Simulation summary

transition-state theory on optB88-vdW//r²SCAN+rVV10 predicts that bis(ethylcyclopentadienyl)ruthenium adsorbed on a full inhibitor layer of (dimethylamino)dimethyl(3,3,3-trifluoropropyl)silane (bound by SiMe2(C2H4CF3)(NMe2) → SiC7H15NF3* + ½ H2; 1.9 per nm²), less one molecule per cell, on bare Ru(0001) slab (lateral cell area: 1.57 nm²) (remark: not checked against measurements; with estimated vibrations) has a Arrhenius activation energy of molecular desorption (250 °C) of 1.83 eV, a log10 of the rate constant of molecular desorption in s⁻¹ (150 °C) of -3.4, a log10 of the rate constant of molecular desorption in s⁻¹ (250 °C) of 0.8 and a log10 of the rate constant of molecular desorption in s⁻¹ (350 °C) of 3.6. transition-state theory on optB88-vdW//r²SCAN+rVV10 predicts that MoO2Cl2 adsorbed on a full inhibitor layer of (dimethylamino)dimethyl(octyl)silane (bound by SiMe2(nOct)(NMe2) + H* → SiC10H23* + C2H7N; 2.8 per nm²) on amorphous SiO2 with 4.1 OH per nm² (1.45 nm² cell) (remark: not checked against measurements; one patch of a glass that a learned potential made; the slab has a lower form; with estimated vibrations) has a Arrhenius activation energy of molecular desorption (400 °C) of 0.70 eV, a log10 of the rate constant of molecular desorption in s⁻¹ (250 °C) of 9.7, a log10 of the rate constant of molecular desorption in s⁻¹ (400 °C) of 11.2 and a log10 of the rate constant of molecular desorption in s⁻¹ (550 °C) of 12.1.